Calculated properties

Calculations on TiSiC₂ (P4̄m2, #115) with PET-OMat-S+D3(BJ) (machine-learned potential) yield a mixing energy relative to SiC and TiC in the F4̄3m structure of 189.5 meV per atom.